First-principles data

1. Si₄CGe₃ (Pm), substitutional B impurity at the C site (site 2 of 2), 1 in 4: MACE-MPA-0 (machine-learned potential) substitutional energy -0.76 eV